formula; symmetry; functional; result
BiBaO2Cl; Cmcm, #63; DFT (r2SCAN); "number of electrons in occupied 5p states per Ba atom 5.9; DOS-weighted average of E − E_VBM over occupied Ba 5p states -10.85 eV; number of electrons in occupied 6s states per Bi atom 1.6; DOS-weighted average of E − E_VBM over occupied Bi 6s states -8.18 eV; number of electrons in occupied 6p states per Bi atom 1.5; DOS-weighted average of E − E_VBM over occupied Bi 6p states -2.92 eV"
Ag5Cu3; P4mm, #99; DFT (r2SCAN); "number of electrons in occupied 3d states per Cu atom 9.8; Cu 3d-band center vs. EF (occupied states) -2.70 eV; number of electrons in occupied 4d states per Ag atom 9.9; Ag 4d-band center vs. EF (occupied states) -4.92 eV"
BiTi2S; R3m, #160; DFT (r2SCAN); "number of electrons in occupied 3p states per S atom 4.5; S 3p-band center vs. EF (occupied states) -6.35 eV"
Sr3Sb2; P-3m1, #164; r²SCAN+rVV10; "number of electrons in occupied 5s states per Sb atom 1.8; DOS-weighted average of E − E_VBM over occupied Sb 5s states -8.45 eV; number of electrons in occupied 5p states per Sb atom 5.0; DOS-weighted average of E − E_VBM over occupied Sb 5p states -1.59 eV"
ZrPaCrO6; P-31c, #163; r²SCAN+U; "number of electrons in occupied 4d states per Zr atom 1.7; DOS-weighted average of E − E_VBM over occupied Zr 4d states -3.48 eV; number of electrons in occupied 2p states per O atom 4.8; DOS-weighted average of E − E_VBM over occupied O 2p states -2.66 eV"
RhMgLa; Pnma, #62; DFT (r2SCAN); "number of electrons in occupied 5d states per La atom 2.4; La 5d-band center vs. EF (occupied states) -2.14 eV; number of electrons in occupied 4f states per La atom 0.2; La 4f-band center vs. EF (occupied states) -1.72 eV; number of electrons in occupied 4d states per Rh atom 8.6; Rh 4d-band center vs. EF (occupied states) -2.21 eV"
C12N2Br2F8; P2_1/c, #14; r²SCAN+rVV10; "number of electrons in occupied 2p states per F atom 5.2; DOS-weighted average of E − E_VBM over occupied F 2p states -6.36 eV"
Ga2Zn6Ag3; C2/m, #12; DFT (r2SCAN); "number of electrons in occupied 4d states per Ag atom 9.9; Ag 4d-band center vs. EF (occupied states) -5.40 eV; number of electrons in occupied 3d states per Zn atom 10; Zn 3d-band center vs. EF (occupied states) -7.87 eV; number of electrons in occupied 4s states per Ga atom 1.5; Ga 4s-band center vs. EF (occupied states) -5.96 eV"
NiHf2Si; P2_1/m, #11; DFT (r2SCAN); "number of electrons in occupied 5d states per Hf atom 3.1; Hf 5d-band center vs. EF (occupied states) -2.10 eV; number of electrons in occupied 3d states per Ni atom 8.7; Ni 3d-band center vs. EF (occupied states) -2.45 eV; number of electrons in occupied 3p states per Si atom 3.2; Si 3p-band center vs. EF (occupied states) -3.14 eV"
CaLaPd2Zn2; P-3m1; DFT (r2SCAN); "number of electrons in occupied 3d states per Zn atom 10; Zn 3d-band center vs. EF (occupied states) -7.42 eV"
Li4Br3Cl; Pmn21; DFT (r2SCAN); "number of electrons in occupied 4p states per Br atom 5.7; DOS-weighted average of E − E_VBM over occupied Br 4p states -0.80 eV; number of electrons in occupied 3p states per Cl atom 5.8; DOS-weighted average of E − E_VBM over occupied Cl 3p states -1.62 eV"
La8SnBi5; I-4; r²SCAN+rVV10; "number of electrons in occupied 5p states per Sn atom 3.0; Sn 5p-band center vs. EF (occupied states) -1.60 eV; number of electrons in occupied 6s states per Bi atom 1.6; Bi 6s-band center vs. EF (occupied states) -10.91 eV; number of electrons in occupied 6p states per Bi atom 3.6; Bi 6p-band center vs. EF (occupied states) -2.49 eV"
SnAg3Ba2; Fmmm, #69; DFT (r2SCAN); "number of electrons in occupied 5p states per Sn atom 3.8; Sn 5p-band center vs. EF (occupied states) -1.40 eV"
ScPSe3S; P-1; r²SCAN+rVV10; "number of electrons in occupied 3d states per Sc atom 1.6; DOS-weighted average of E − E_VBM over occupied Sc 3d states -2.36 eV; number of electrons in occupied 3p states per P atom 2.9; number of electrons in occupied 4p states per Se atom 4.4; DOS-weighted average of E − E_VBM over occupied Se 4p states -2.37 eV; number of electrons in occupied 3p states per S atom 4.6"
Zn4AuLa2Si3; P-4m2, #115; DFT (r2SCAN); "number of electrons in occupied 5d states per La atom 2.5; La 5d-band center vs. EF (occupied states) -2.89 eV; number of electrons in occupied 4f states per La atom 0.2; La 4f-band center vs. EF (occupied states) -2.03 eV; number of electrons in occupied 5d states per Au atom 9.6; Au 5d-band center vs. EF (occupied states) -5.08 eV"
C24H32N6O2S4; P-1, #2; r²SCAN+rVV10; "number of electrons in occupied 2p states per C atom 2.8; DOS-weighted average of E − E_VBM over occupied C 2p states -5.24 eV; number of electrons in occupied 1s states per H atom 0.7; DOS-weighted average of E − E_VBM over occupied H 1s states -5.89 eV; number of electrons in occupied 2p states per O atom 4.7; DOS-weighted average of E − E_VBM over occupied O 2p states -3.53 eV"